Simulation summary

r2SCAN+rVV10 run on Ba₂NiIrSi₂ (P4̄m2) finished: NN Ir–Si separation = 2.34 Å, NN Ni–Si separation = 2.34 Å, NN Ba–Si separation = 3.31 Å
r2SCAN+rVV10 run on Rb₂SrCuCl₅ (Cmc2₁) finished: NN Cu–Cl separation = 2.27 Å, NN Sr–Cl separation = 2.81 Å, NN Rb–Cl separation = 3.19 Å
r2SCAN meta-GGA run on Ba₂In₃Ga₅ (P4̄m2) finished: nearest-neighbour Ga–Ga distance = 2.69 Å, NN In–Ga separation = 2.72 Å, nearest-neighbour In–In distance = 2.89 Å, NN Ba–Ga separation = 3.51 Å
r2SCAN+rVV10 run on SrUZrS₆ (P3̄1c) finished: NN U–S separation = 2.54 Å, NN Zr–S separation = 2.55 Å, NN Sr–S separation = 2.99 Å
r2SCAN+rVV10 run on C12H15Cl2O4P (P21) finished: NN H–O separation = 0.99 Å, NN C–H separation = 1.08 Å, nearest-neighbour C–C distance = 1.39 Å, NN C–O separation = 1.42 Å, NN P–O separation = 1.48 Å, NN C–Cl separation = 1.73 Å
r2SCAN meta-GGA run on CdIn₂TiO₆ (R3) finished: NN Ti–O separation = 1.92 Å, NN In–O separation = 2.10 Å, NN Cd–O separation = 2.18 Å
r2SCAN+rVV10 run on La₄IrAsSe₂ (P2/m) finished: NN La–Ir separation = 2.81 Å, NN La–As separation = 2.99 Å, NN La–Se separation = 3.06 Å
r2SCAN meta-GGA run on Y₂ZrRu₃ (Cmmm) finished: NN Zr–Ru separation = 2.77 Å, NN Y–Ru separation = 2.85 Å